First-principles data

* gas-phase oxidative addition of H2 to CoH(PF3)3 to form CoH3(PF3)3: ωB97X-D3(BJ) Hirshfeld charge on the Co in the first reactant -0.18 e, H-H distance (reacting bond in the second reactant) 0.76 Å, H-H Mayer bond order (reacting bond in the second reactant) 1.00